r2SCAN run on strontium calcium oxide (Sr3CaO4) (#221) finished: electron density of states mass = 1.3 m_e, effective density of conduction states at 300 K = 3.5e+19 per cm³, distance to the next conduction band = 0.00 eV, hole mass = 1.4 m_e, hole density of states mass = 4.6 m_e, effective density of valence states at 300 K = 2.5e+20 per cm³
r2SCAN run on La6Co2Au (Immm) finished: density = 7.57 g/cm³
r2SCAN run on intermetallic MgWFe4 (#216) finished: field gradient Vzz (Mg) = 0.00 ×10²¹ V/m², field gradient Vzz (W) = 0.00 ×10²¹ V/m², field gradient Vzz (Fe) = -8.25 ×10²¹ V/m², field gradient's asymmetry (Fe) = 0.00
r2SCAN run on yttrium copper aluminum silicide (YCu4Al8Si) (#139) finished: wavelength (dip in reflectance) = 600 nm, reflectance (dip in reflectance) = 46 %
r2SCAN with spin–orbit coupling run on silver hafnium sulfide (Ag2HfS3) (#64) finished: r2SCAN gap with the coupling = 1.34 eV
r2SCAN run on Zr8Bi2S (C2/m) finished: absorption of a small sphere in water (400 to 700 nm) = 14 μm²/μm³, absorption of a small sphere in water (700 to 1350 nm) = 5.1 μm²/μm³
r2SCAN run on Ti3Fe (Cmcm) finished: largest spin moment within a sphere = 1.37 μB
r2SCAN run on palladium aluminum oxide (PdAlO2) (#166) finished: mean Bader charge (Pd) = 0.46 e, mean Bader charge (Al) = 2.59 e, mean Bader charge (O) = -1.52 e
r2SCAN run on intermetallic MgGa6Al (#123) finished: nearest neighbours (Ga–Al) = 2.87 Å, nearest neighbours (Ga–Ga) = 2.87 Å, nearest neighbours (Mg–Ga) = 2.93 Å
r2SCAN run on GdZnGa (P63/mmc) finished: permittivity at 633 nm (ε1) = -1.7, permittivity at 633 nm (ε2) = 16
HSE06 run on Zn(NH3)2Cl (#15) finished: computed band gap = 0.00 eV
r2SCAN run on dysprosium copper silicide (Dy3Cu4Si4) (#71) finished: colour CIELAB (L*) = 74, colour CIELAB (a*) = 3, colour CIELAB (b*) = -1, colour CIELAB (C*) = 3
r2SCAN run on titanium bismuth antimonide (Ti6BiSb) (#38) finished: quadrupole coupling size (Sb) = 48.6 MHz, highest NQR line (Sb) = 14.4 MHz
r2SCAN+rVV10 run on NaLi2TaSe4 (P-42m) finished: energy of formation = -1.11 eV/atom
r2SCAN+rVV10 run on Cs2TiBr4Cl2 (#12) finished: volume = 31.6 Å³/atom
r2SCAN run on tetragonal potassium dihydrogen arsenate finished: field gradient Vzz (O) = 12.5 ×10²¹ V/m², field gradient's asymmetry (O) = 0.51, quadrupole coupling size (O) = 7.74 MHz, highest NQR line (O) = 2.22 MHz
r2SCAN run on thiospinel CuHf2S4 finished: nearest neighbours (Cu–S) = 2.27 Å, nearest neighbours (Hf–S) = 2.56 Å
r2SCAN+rVV10 run on rubidium promethium thorium selenide (Rb3Pm3ThSe8) (#166) finished: electron mass (in the ab plane) = 0.61 m_e, electron mass (along c) = 0.88 m_e
r2SCAN run on copper zinc fluoride (Cu2ZnF8) (#14) finished: nearest neighbours (Cu–F) = 1.75 Å, nearest neighbours (Zn–F) = 1.98 Å
r2SCAN run on intermetallic Zr4PdPt3 (#6) finished: resistivity times mean free path along worst axis = 24.6 ×10⁻¹⁶ Ω m²
r2SCAN run on copper tantalum vanadium selenide (Cu6TaVSe8) (#115) finished: energy of formation = -0.59 eV/atom
r2SCAN run on intermetallic MnCoZn2 (#139) (remark: elastically unstable) finished: elastic constant (C11) = 140 GPa, elastic constant (C12) = 174 GPa, elastic constant (C13) = 92.2 GPa, elastic constant (C33) = 186 GPa, elastic constant (C44) = 93.5 GPa, elastic constant (C66) = 125 GPa
r2SCAN run on yttrium palladium gallium silicide (YPd2GaSi) (#129) finished: width of hyperbolic range = 0.00 eV, mean interband ε2 from 800 to 2500 nm = 34
r2SCAN+rVV10 run on yttrium telluride (Y2Te5) (#63) finished: interband ε2 (3 eV) = 9.0, interband ε2 (5 eV) = 10
HSE06 run on C10H9ClN2O (#2) finished: computed least direct gap = 4.04 eV, computed band gap with spin-orbit coupling = 4.00 eV
r2SCAN shifted to the HSE06 gap run on lithium barium germanide (LiBa2Ge3) (#70) finished: computed onset above band gap = 0.04 eV, onset of direct absorption at 10 per μm = 0.78 eV, direct absorption at 589 nm = 33 per μm, efficiency of an ideal solar cell 0.5 μm thick by direct absorption = 2.6 %
r2SCAN shifted to the HSE06 gap run on EuSi(PO4)2 (#12) finished: onset of direct absorption at 1 per μm = 4.59 eV, computed onset above band gap = 0.80 eV, onset of direct absorption at 10 per μm = 4.88 eV, direct absorption at 589 nm = 0.00 per μm, efficiency of an ideal solar cell 0.5 μm thick by direct absorption = 0.0 %
r2SCAN+rVV10 run on C14H17N3O4 (#2) finished: electron density of states mass = 6.5 m_e, effective density of conduction states at 300 K = 4.1e+20 per cm³, distance to the next conduction band = 0.10 eV, hole mass = 30 m_e, hole density of states mass = 13 m_e, effective density of valence states at 300 K = 1.2e+21 per cm³
r2SCAN run on In6Sn5 (C2/m) finished: states at the Fermi level = 0.45 per eV per atom
r2SCAN run on Rb8ZrMo6O24 (C2/m) finished: energy of formation = -2.38 eV/atom
r2SCAN+rVV10 run on Ca2P2S6 (C2/m) finished: electron mass (at 2° from a) = 0.52 m_e, electron mass (along b) = 0.53 m_e, electron mass (at 2° from the normal to the ab plane) = 12 m_e
r2SCAN with spin–orbit coupling run on C14H14N4O2 (#2) finished: valence spin splitting = 0.00 meV, valence spin splitting coefficient α = 0.00 eV Å, conduction spin splitting = 0.00 meV, conduction spin splitting coefficient α = 0.00 eV Å